rhombohedral In2N5Y3 (R-3m, No. 166) by PET-OMat-S (machine-learned potential) (remark: without LO-TO splitting) → highest optical phonon frequency at Γ 558 cm-1
In4TeSe2S (P3m1) by PBE+D3(BJ) (remark: doubtful: the gap is so narrow that the bands may be inverted) → hole effective mass (harmonic mean over directions) 0.098 m₀
calomel (ClHg) by rev-vdW-DF2 → electron effective mass m* 0.56 m₀
ordered W0.5Mo0.5O3, two-dimensional crystal by DFT (PBEsol) (remark: doubtful) → conduction band minimum below the vacuum level 6.8 eV
trigonal CMo2Nb2O3 (P3m1, No. 156) by SCAN (remark: doubtful: it includes the strain energy of another functional's geometry) → E_f -1.1 eV atom⁻¹
orthorhombic GaIn2N4Y (Pmm2, No. 25) by DFT (PBE) (remark: doubtful) → average DOS within approximately ±0.2 eV of the Fermi level 0.059 states/eV per atom
BaSr2Ru3O9 (Cmmm) by TPSS → total magnetic moment per atom 0.4 μB/atom
cubic Ag2Mg (Fd-3m, No. 227) by DFT (r2SCAN) → bulk modulus K 79 GPa
orthorhombic MgPbSSe (Pmm2, No. 25) by PET-OMAD-S (machine-learned potential) → E_f -0.8 eV atom⁻¹
stannite CdCu2SiTe4 (I-42m, No. 121) by DFT (r2SCAN) → density ρ 5.764 g/cm3, mean nearest-neighbour distance 2.596 Å, cell parameter a 6.148 Å, unit-cell edge length c 11.86 Å, ⟨d⟩ from the Cd site to its 4 NNs 2.843 Å [expt.: density = 5.8811 g/cm³ (tetragonal, calculated from X-ray cell), a = 6.11 Å (tetragonal)]
tetragonal CdMoO6Te (P-421m, No. 113), -1% biaxial strain in the (001) plane by DFT (LDA) → calculated VBM–CBM gap 2.8 eV [expt.: unstrained CdMoO6Te (tetragonal, P-421m): band gap = 3.59 eV]
ScGaAl2N4 (Pm), +1.6% biaxial strain in the (001) plane by DFT (PBE) → cell parameter a 5.284 Å, cell parameter along the b axis 3.296 Å, unit-cell edge length c 5.565 Å, density ρ 3.850 g/cm3, mean nearest-neighbour distance 1.941 Å, shortest Sc–X distance (X in the first shell) 2.042 Å